{"formula": "KYbS2", "sg": "R-3m, no. 166", "xc": "r²SCAN", "ρλ product along the least favorable axis [×10⁻¹⁶ Ω m²]": 612}